Simulation summary

## defect chalcopyrite zinc aluminum selenide
LDA results
electron band mass: 0.19 m_0